Crystal, Space group, Functional, DOS within ~0.2 eV of EF [states/eV per atom]
ZrTaPd8, Cmmm, HSE06, 0.628
Ti5AlC2, P-6m2, WC, 0.470